Simulation summary

With r²SCAN, we obtain for chalcopyrite zinc silicon diarsenide (elements: As and Zn) a minimum As/Zn site-exchange energy of 3.33 eV.